Simulation summary

When H2O adsorbed on a full inhibitor layer of methanesulfonic acid (bound by MeSO3H + NH2* → CH3SO3* + NH3; 3.4 per nm²) on amorphous Si3N4 with 4.3 NH2 and 4.3 NH per nm² (1.16 nm² cell) is calculated with r2SCAN+rVV10 (remark: one patch of a glass that a learned potential made; the slab has a lower form), the shortest distance from the molecule's O to the surface's H is 1.97 Å, the shortest distance from the molecule's H to the surface's O is 2.02 Å and the adsorbate net charge from Bader analysis is 0.00 e.
When RuO4 adsorbed on a full inhibitor layer of butyltrihydroxysilane (bound by Si(nBu)(OH)3 + H* → SiC4H11O2* + H2O; 2.8 per nm²), less one molecule per cell, on a-SiO2 with an OH site density of 4.1 sites/nm² (slab cell with a surface area of 1.45 nm²) is calculated with r2SCAN+rVV10 (remark: one patch of a glass that a learned potential made; the slab has a lower form), the shortest distance from the molecule's O to the surface's H is 1.98 Å, the vertical position of the precursor's Ru atom relative to the topmost non-hydrogen atom of the unperturbed layer, positive above is -2.6 Å and the adsorbate net charge from Bader analysis is -0.05 e.